Calculated properties

[HSE06] hafnium zirconium oxide HfZrO4 (Pc, No. 7), Ta–Ga defect pair (Ta_{Hf}–Ga_{Hf}), an ordered alloy, in its lowest form at each charge (remark: the supercell may bias an open shell's anisotropy; not checked against measurements): formation enthalpy change ΔHf of the defect (q = -1, EF = E_VBM) at -1.5% hydrostatic volumetric strain = -39 meV, formation enthalpy change ΔHf of the defect (q = -1, EF = E_VBM) at +1.5% hydrostatic volumetric strain = 29 meV, strain-induced shift in formation energy under -2% in-plane biaxial strain on (001), q = -1, EF = E_VBM = -150 meV, change in defect formation energy at -1% strain under uniaxial stress along [100], charge state -1, Fermi level at the VBM = -18 meV, change in defect formation energy at +1% strain under uniaxial stress along [100], charge state -1, Fermi level at the VBM = 1 meV
[r2SCAN] initially bare amorphous InGaZnO4, with O replaced by 2 F at 7.7 per nm², recoil ejection of InF from the surface, kick along the outward normal to the group InF as a whole with ligands that it shared with its neighbours, which has 2 In-O, 3 In-F and 1 F-Zn bonds to the surface and whose In lies 1.78 Å below the highest atom, 1.16 nm² cell at 0 K (remark: a learned potential made the glass): mean Bader charge on the bonded F neighbors before the kick = -0.75 e, mean Bader charge on the bonded O neighbors before the kick = -1.25 e, mean Bader charge on the bonded Zn neighbors before the kick = 1.40 e
[HSE06 ΔSCF on r²SCAN+rVV10 geometries] hydroxylated (0001) surface of wurtzite ZnO with 5.6 bridging OH groups per nm², C atom (in C9H17N2Zr; bonded to H, 2 C and Zr; one of 5 alike) of the adsorbed product of the step O-H* + ZrCp(NMe2)3 → O-Zr(C5H5)(NMe2)2* + HNMe2, coverage 0.92 per nm² (remark: its lab check passed, but had no case like this; the slab has an unscreened polarization field; the slab's own field lowers the top's lines by roughly 0.2 eV against the substrate's; the product may have lower forms): binding energy Eb of the carbon 1s level with respect to the vacuum level of the surface without adsorbates (calibrated to one measured line) = 287.76 eV
[HSE06 ΔSCF on r²SCAN geometries] amorphous In-Ga-Zn oxide (In:Ga:Zn = 4:1:1), O atom (neighbours Ga at 1.83 Å (which has 4 O), In at 2.06 Å (5 O), In at 2.11 Å (5 O); 2.66 Å from the defect) at an O vacancy (charge +2; the missing O was bonded to 2 In and 1 Ga; nearest metals In at 2.3 Å, Ga at 2.6 Å, In at 2.8 Å, Zn at 3.0 Å and In at 3.8 Å) (remark: not checked against measurements; a learned potential made the glass; without the cell's charged background, about 0.2 eV higher per unit of positive charge): O 1s core-level shift (CLS) from the mean O binding energy in the pristine film = 0.26 eV
[rev-vdW-DF2] cleavage of Si3H8* into SiH3SiHSiH3* + H* on a tetragonal MoSi2(112) slab terminated by Si and pre-covered by 2.4 (CH3)3CN per nm², 1.65 nm² cell (remark: this method missed its lab check on clean surfaces' barriers; the barrier may be too low, as DFT didn't follow the whole path): activation barrier relative to the adsorbed reactant = 0.80 eV, apparent activation energy relative to the gas-phase reactant = 0.39 eV
[rev-vdW-DF2] the reaction ScCp2Cl* → ScCpCl* + (Cp)* on Al/Sc-terminated Al3Sc(111) precovered with 3.4 CH3CH(CH2)CH3 per nm², 2.03 nm² cell (remark: this method missed its lab check on clean surfaces' barriers; DFT didn't follow the whole path; it binds differently on the clean surface; the clean surface's value is doubtful): ΔETS relative to the clean surface (gas-phase reference for both) = 3.23 eV
[r2SCAN] amorphous In-Ga oxide (In:Ga = 2:1), Ga atom (neighbours O at 1.83, 1.86, 1.88, 1.98 and 2.28 Å; nearest metal Ga at 2.88 Å; 2.76 Å from the defect) at interstitial H (charge +1; as a hydroxyl; nearest metals Ga at 2.4 Å, In at 2.6 Å, Ga at 2.7 Å, In at 2.7 Å and Ga at 2.8 Å) (remark: such values missed their lab check; a learned potential made the glass): C_Q (e²qQ/h) of ⁷¹Ga = 21.7 MHz, quadrupolar asymmetry = 0.65
[PBEsol on r²SCAN geometries] Si on Zr's site in amorphous Zr41Si11N48, mean over sites (remark: not checked against measurements; a learned potential made the glass; some hops differ from the host atom's; sites were chosen for an easy hop of the host's atom): attractive interaction energy with a neighbouring Zr vacancy (negative if repulsive) = 0.17 eV, activation energy offset from zirconium self-diffusion by vacancy hopping (migration energy difference minus vacancy binding energy) = -0.91 eV